Task: estimate the DFT (r2SCAN) result for a (010)-oriented Al$_2$InAsSb$_2$ surface [#44] (12.9 Å thick).
Answer: E$_{vac}$ − E$_{VBM}$ 5.14 eV

Task: estimate the DFT-PBEsol result for a (110)-oriented Cu$_2$O$_3$ surface [#43] (14.9 Å thick).
Answer: E$_{vac}$ − E$_{VBM}$ 6.90 eV

Q: What does HISS give for a (110)-oriented half-Heusler PtLuSb surface (6.8 Å thick)?
A: The E$_{vac}$ − E$_{VBM}$ is 4.17 eV.

Q: What does DFT (r2SCAN) give for a (11-20)-oriented Cd$_2$KCsP$_2$ surface [#164] (8.8 Å thick)?
A: The E$_{vac}$ − E$_{VBM}$ is 3.63 eV.

Task: estimate the TASK result for the (11-20) surface of InAl2NAs2 [P3m1] (3.9 Å film).
Answer: E$_{vac}$ − E$_{VBM}$ 5.48 eV

Task: estimate the DFT (r2SCAN) result for the (010) surface of Li2ZrO3 [Cmmm] (9.5 Å film).
Answer: E$_{vac}$ − E$_{VBM}$ 6.23 eV

Task: estimate the HISS+SOC result for the (100) surface of CdHg2S3 [Cmc21] (12.4 Å film).
Answer: E$_{vac}$ − E$_{VBM}$ 6.12 eV

Task: estimate the HISS+SOC result for a (100)-oriented Tl$_4$HgS$_2$ surface [#2] (15.5 Å thick).
Answer: E$_{vac}$ − E$_{VBM}$ 4.90 eV

Task: estimate the WC result for a (001)-oriented trirutile Ta$_2$NiO$_6$ surface (18.0 Å thick).
Answer: E$_{vac}$ − E$_{VBM}$ 6.23 eV

Q: What does hybrid DFT (HSE06) give for a (100)-oriented ordered Mg$_{0.4}$Cd$_{0.6}$Te surface [#119] (9.2 Å thick)?
A: The E$_{vac}$ − E$_{VBM}$ is 6.01 eV.

Q: What does DFT (r2SCAN) give for a (11-20) film of Rb2K2BeAs2 (about 8 Å thick (on the ordered crystal's own axes), with Mg for the outermost Be)?
A: The E$_{vac}$ − E$_{VBM}$ is 2.97 eV.

Q: What does HISS give for a thin (100)-oriented layer of Al$_2$BP$_3$ (~7 Å thick, indexed on the ordered crystal's axes, outermost P replaced by Sb)?
A: The E$_{vac}$ − E$_{VBM}$ is 5.67 eV.

Task: estimate the hybrid DFT (HSE06) result for the (11-20) surface of Zn4SSe3 [P3m1] (3.9 Å film).
Answer: E$_{vac}$ − E$_{VBM}$ 6.74 eV

Q: What does HISS give for the (010) surface of Ag2MnCr2S6 [C2/m] (15.4 Å film)?
A: The E$_{vac}$ − E$_{VBM}$ is 6.02 eV.

Task: estimate the DFT-PBEsol result for a Sb-for-Nb substitution in a sheet of NbOBr$_2$ (1 of 8 replaced).
Answer: E$_{vac}$ − E$_{VBM}$ 5.44 eV

Task: estimate the DFT (r2SCAN) result for a (001)-oriented ordered SrSe$_{0.8}$Te$_{0.2}$ surface [#87] (9.4 Å thick).
Answer: E$_{vac}$ − E$_{VBM}$ 4.69 eV

Task: estimate the DFT (r2SCAN) result for a Bi-for-Pt substitution (site 4 of 4) in a sheet of ordered PtS$_{0.75}$Se$_{1.25}$ (with 12.5% bismuth) (remark: doubtful).
Answer: E$_{vac}$ − E$_{VBM}$ 5.02 eV

Task: estimate the DFT-PBEsol result for a (110)-oriented SnCu$_2$Tl$_2$Se$_4$ surface [#42] (16.0 Å thick).
Answer: E$_{vac}$ − E$_{VBM}$ 5.14 eV

Task: estimate the HISS+SOC result for a (110)-oriented Ba$_2$Se$_3$ surface [#109] (8.6 Å thick).
Answer: E$_{vac}$ − E$_{VBM}$ 5.30 eV

Task: estimate the r2SCAN+rVV10 result for a (110)-oriented AgKC$_2$ surface [#123] (14.9 Å thick).
Answer: E$_{vac}$ − E$_{VBM}$ 5.29 eV

Task: estimate the PBEsol+U result for Tc substituting for Mn in a sheet of Mn2NiO8 (1 in 6).
Answer: E$_{vac}$ − E$_{VBM}$ 8.01 eV

Q: What does hybrid DFT (HSE06) give for a (100)-oriented Ge$_9$C surface [#44] (7.7 Å thick)?
A: The E$_{vac}$ − E$_{VBM}$ is 4.81 eV.

Task: estimate the rev-vdW-DF2 result for a (100)-oriented ordered Cd$_{0.5}$Zn$_{0.5}$Se surface [#31] (8.2 Å thick).
Answer: E$_{vac}$ − E$_{VBM}$ 5.97 eV

Q: What does hybrid DFT (HSE06) give for a (100)-oriented Bi$_2$KRbO$_4$ surface [#5] (6.5 Å thick)?
A: The E$_{vac}$ − E$_{VBM}$ is 5.26 eV.